According to rev-vdW-DF2, SiH(CH3)3 coadsorbed with acac on Ir(111) (acac preadsorbed at 3.1 nm⁻²) (1.61 nm² cell, acac: acetylacetonate) (remark: the layer has a lower arrangement that the search missed; the search may have missed a lower arrangement of the layer) has a length of the C–Si bond in the adsorbed state of 1.88 Å and a length of the Si–H bond in the adsorbed state of 1.50 Å.